[HSE06] wurtzite gallium nitride, Si–vacancy complex (Si_Ga–V_Ga), charge +1, spin 3/2, about C1 symmetry, nucleus: Ga with 4 N at 1.93 to 1.94 Å, 3.89 Å from the atom with the most spin, mean of 2 alike (remark: a state with opposed spins is lower; the ground state is unsure): ⁶⁹Ga quadrupole coupling constant = 11.1 MHz, quadrupolar asymmetry parameter ηQ = 0.41, net unpaired spin inside the atomic Voronoi polyhedron = -0.004 electrons, s-projected spin magnetization within the atom's PAW sphere = -0.006 electrons, p contribution to the site's PAW-sphere spin magnetisation = -0.011 electrons, Nd↑ − Nd↓ in the atom's PAW sphere = 0.010 electrons